Simulation summary

| Crystal | Symmetry | System | Method | Result |
|---|---|---|---|---|
| PdNi3Ge4 | #6 | - | DFT-LDA | density of states N(E) averaged over approximately E_F ± 0.2 eV 0.298 states/eV per atom |
| MgScGaO4 | #160 | (0001) in-plane biaxial strain of -0.8% | DFT-LDA | electron band mass 0.41 m0 |